YAgSTe (P2₁, no. 4) by r²SCAN => mean separation ⟨d⟩ between tellurium and its 5 closest neighbors 2.976 Å